Simulation summary

orthorhombic FeSb<sub>2</sub> (iron diantimonide) in Pnnm, orthorhombic
functional: GGA-PBEsol
total magnetic moment per atom: 0.00 μ_B/atom

orthorhombic Au<sub>4</sub>Be<sub>2</sub>Bi in Cmcm, orthorhombic
functional: r2SCAN meta-GGA
spin polarization of the current (negative for minority spin): 0.00 %
lowest Drude plasma frequency in any crystal direction: 4.79 eV
max. eigenvalue of the ω<sub>p</sub> tensor: 6.49 eV
resistivity × mean free path (ρλ): 13.2 10⁻¹⁶ Ω m²
ρλ along the best axis: 11.3 10⁻¹⁶ Ω m²
ρλ along the worst axis: 19.6 10⁻¹⁶ Ω m²

Bi13Sb2 in P-3m1
functional: r2SCAN+rVV10
total magnetic moment per atom: 0.00 μ_B/atom

rhombohedral Ge<sub>3</sub>Ir<sub>2</sub>Te<sub>3</sub> in R-3, rhombohedral, temperature: 300, bands: hse06, carriers: holes, doping: 19
functional: perturbation theory (r2SCAN)
electronic relative permittivity ε<sub>el</sub> provided to AMSET: 17.6

trigonal CuIrTe<sub>2</sub> in P-3m1, trigonal, (01-12) surface
functional: GGA-PBEsol
vacuum work function: 4.63 eV

triclinic CdIn<sub>3</sub>AsSe<sub>4</sub> in P1, triclinic
functional: r2SCAN+rVV10
heat of formation: -0.63 eV/atom

trigonal CaBi<sub>6</sub>S<sub>4</sub> in P-3m1, trigonal
functional: r2SCAN meta-GGA
density: 7.07 g/cm3
energy relative to competing phases: 52 meV atom⁻¹
atomisation energy per atom: 3.10 eV/atom
Fermi-level density of states: 0.09 per eV per atom

orthorhombic ZnSiO<sub>3</sub> (zinc metasilicate) in Pnma, orthorhombic
functional: r2SCAN meta-GGA
shear modulus G: 157 GPa
Young's modulus: 397 GPa

Zr6RuOs2 in I4/mmm, (109) surface
functional: r2SCAN meta-GGA
surface energy: 1.83 J/m2

tetragonal In<sub>3</sub>O<sub>2</sub> in I4/mmm, tetragonal
functional: GGA-PBEsol
calculated E<sub>g</sub>: 0.00 eV

Y2GaPb5 in P4/mmm
functional: r2SCAN meta-GGA
bulk modulus: 56 GPa

rhombohedral BAsO<sub>3</sub> in R3c, rhombohedral
functional: G0W0 with spin-orbit coupling
calculated E<sub>g</sub>: 6.84 eV

triclinic Hg<sub>2</sub>TaNbO<sub>6</sub> in P1, triclinic
functional: HSE06 hybrid DFT
calculated E<sub>g</sub>: 3.76 eV

trigonal Cu<sub>4</sub>Se<sub>3</sub>S in P3m1, trigonal
functional: r2SCAN+rVV10, for the best-conducting or the mean polarisation
lowest plasmon energy for the electric field along the most conductive direction or averaged over directions: 2.27 eV

rhombohedral Bi<sub>3</sub>Se<sub>4</sub> in R-3m, rhombohedral
functional: vdW-DF3-opt2
density: 7.75 g/cm3
energy relative to competing phases: 50 meV atom⁻¹
Fermi-level density of states: 0.37 per eV per atom

orthorhombic La<sub>4</sub>Ga<sub>6</sub>O<sub>15</sub> in Ima2, orthorhombic
functional: r2SCAN meta-GGA
thermal-conductivity-weighted median phonon mean free path at 300 K from r2SCAN BTE calculations: 13.7 nm
Γ<sub>4ph</sub>/Γ<sub>total</sub> of heat-carrying phonons at 300 K (r2SCAN, BTE): 26.6 %

Be₄IrEr in No. 216, element: Ir
functional: r2SCAN, harmonic
lowest zone-center optical phonon frequency from r2SCAN (imaginary modes shown as negative): 138 cm^-1
highest q = 0 phonon frequency from the analytic part of the r2SCAN dynamical matrix: 613 cm^-1
r2SCAN minimum phonon frequency ω<sub>min</sub> over cell-doubling modes (< 0 if imaginary): 58 cm^-1
wavenumber of the largest imaginary mode at the r²SCAN level (written as negative, 0 if absent): 0 cm^-1
ω<sub>max</sub> (r2SCAN): 613 cm^-1
avg. phonon freq. (DFT, r2SCAN): 352 cm^-1

monoclinic Ga<sub>2</sub>Al<sub>2</sub>SnO<sub>8</sub> in C2/m, monoclinic
functional: r2SCAN meta-GGA
heat of formation: -2.49 eV/atom

gadolinium aluminate perovskite in Pnma, orthorhombic, temperature: 300
functional: r2SCAN meta-GGA
Γ<sub>4ph</sub>/Γ<sub>total</sub> of heat-carrying phonons at 300 K (r2SCAN, BTE): 4.3 %
thermal-conductivity-weighted median phonon mean free path at 300 K from r2SCAN BTE calculations: 89.6 nm

AgTiO(AsO4) in Pna21
functional: r2SCAN+rVV10
bulk modulus: 67 GPa

tetragonal Tl<sub>4</sub>BaTe<sub>3</sub> in I4/mcm, tetragonal
functional: HSE06 hybrid DFT
calculated minimum direct band gap: 0.97 eV
calculated fundamental gap including spin–orbit effects: 0.47 eV

wurtzite beryllium telluride, temperature: 300
functional: Boltzmann equation in r2SCAN
κ<sub>l</sub>,avg at T = 300 K (r²SCAN): 60.2 W/m-K
lattice thermal conductivity along the least conductive direction at 300 K (BTE, r2SCAN): 58.06 W/m-K
anisotropy factor κ<sub>lat</sub>(max)/κ<sub>lat</sub>(min) at T = 300 K from the BTE with the r2SCAN meta-GGA: 1.06
average phonon broadening relative to mode frequency at 300 K from the BTE with the r2SCAN functional: 0.25 %
relative coherence contribution to the lattice thermal conductivity at 300 K (BTE, r2SCAN): 0.05 %

ZnGa2GeP4 in I-42m, temperature: 300
functional: Boltzmann equation in PBEsol
average phonon thermal conductivity at 300 K from Boltzmann transport with the PBEsol functional: 56.57 W/m-K
lattice thermal conductivity along the least conductive direction at 300 K (BTE, PBEsol): 55.41 W/m-K
PBEsol-BTE phonon thermal conductivity anisotropy factor (maximum/minimum) at T = 300 K: 1.03
average phonon linewidth-to-frequency ratio at 300 K from the Boltzmann transport equation with PBEsol: 0.49 %
relative contribution of phonon coherences to the lattice thermal conductivity at 300 K (BTE, PBEsol): 0.40 %

NaSc₂ZrO₂N₂ in No. 194
functional: r2SCAN+rVV10
average volume per atom: 11.6 A^3/atom